r2SCAN+rVV10 predicts that the reaction CHO2* + H2 → HCOOH + H* at a full inhibitor layer of HCOOH (bound by HCOOH + OH* → CHO2* + H2O; 1.4 per nm²) on model SiOCH: methylated a-SiO₂, 2.8 Si-CH₃ nm⁻², 1.4 OH nm⁻² (1.45 nm² supercell) (remark: this method missed its lab check on layers' densities and losses; one patch of a glass that a learned potential made; the slab may have a lower form) has a reaction barrier from the adsorbed state of 1.82 eV, an energy of the transition state with respect to the separated reactants of 1.74 eV, an energy change of reaction from isolated reactants to adsorbed products of 0.72 eV, a ΔE_rxn (separated reactants → separated products) of 1.05 eV and a gaseous product desorption energy of 0.33 eV.
HSE06-D3(BJ)//r2SCAN+rVV10 gives the reaction BuSH → SBu* + H* (by S-H scission, opening one of the surface's Si-Si bonds; BuSH = butanethiol) on (NH₂ + H)/Si(100)-(2×1) (1 NH₂ and 1 H per dimer, all NH₂ on the same side of the row) (1.18 nm² supercell) (remark: r2SCAN+rVV10 missed its lab check on barriers) a reaction barrier from the adsorbed state of 1.55 eV and an energy of the transition state with respect to the separated reactants of 0.94 eV.